Simulation summary

| Compound | Symmetry | System | Functional | Remark | Electron effective mass m* [mₑ] |
|---|---|---|---|---|---|
| C$_4$Se$_6$ | #14 | - | LDA | doubtful | 1.18 |
| InSbF$_6$ | #148 | on the lattice of InAsF6 | PBEsol | doubtful: two programs disagree under PBEsol | 0.88 |
| BaCa$_2$AlO$_4$F | #140 | - | r2SCAN | - | 1.37 |
| hafnium silicate | #141 | +0.5% uniaxial strain along [001] | GAM | doubtful | 3.53 |
| C$_5$H$_9$NO$_3$S | #1 | - | SCAN | - | 3.10 |
| La$_2$YCu$_3$O$_6$ | #12 | - | r2SCAN | doubtful | 0.71 |
| Sr$_3$MoO$_6$ | #14 | -1% biaxial strain in the (100) plane | PBEsol | - | 0.97 |
| AlBiO$_3$ | #12 | +1% biaxial strain in the (001) plane | PBEsol | - | 0.76 |
| ordered GaP$_{0.875}$Sb$_{0.125}$ | #121 | -0.8% biaxial strain in the (001) plane | TPSS | - | 0.35 |
| K3LuH2F4 | C2/m | - | r2SCAN+rVV10 | doubtful | 1.53 |
| Ca$_2$B$_2$SiO$_7$ | #113 | -2% uniaxial strain along [100] | LDA | - | 0.61 |
| C4O2S4 | P21/c | - | r2SCAN+D3(BJ) | - | 2.30 |
| Ag$_2$CdSnTe$_4$ | #121 | - | MGGAC | - | 0.12 |
| Cs2ScI5 | P4/mmm | +0.75% uniaxial strain along [001] | PBEsol | - | 2.28 |
| antipolar orthorhombic zirconium dioxide | - | +1.6% biaxial strain in the (001) plane | r2SCAN | - | 1.37 |
| C$_{16}$H$_{11}$ClO | #1 | +2.25% uniaxial strain along [010] | HSE06+D3(BJ) | doubtful | 5.73 |
| BaSrPt$_2$O$_6$ | #156 | - | rev-vdW-DF2 | - | 2.61 |
| carbon ditelluride | #60 | +0.8% biaxial strain in the (001) plane | rVV10 | doubtful | 0.62 |
| Sr$_2$CdZnO$_2$S$_2$ | #156 | - | vdW-DF-cx | - | 0.24 |
| SrB$_2$PtO$_6$ | #148 | -2.4% biaxial strain in the (0001) plane | HSE06 | - | 1.83 |
| C2H6Hg | P21/c | at 0.5 GPa | rVV10 | - | 0.78 |
| C$_{20}$H$_{17}$ClN$_2$O$_4$ | #1 | - | rVV10 | doubtful | 5.37 |
| In5PAs3Sb | Imm2 | - | HSE12s+SOC | doubtful: the gap is so narrow that the bands may be inverted | 0.03 |
| Ga$_4$AlP$_2$As$_3$ | #44 | -1.2% biaxial strain in the (010) plane | r2SCAN | - | 0.21 |